Computed values

crystal  space group  functional  modulus of rigidity (G) [GPa]  elastic modulus (E) [GPa]
Ca<sub>2</sub>LaTaO<sub>6</sub>  Pc, no. 7  DFT (r2SCAN)  67  174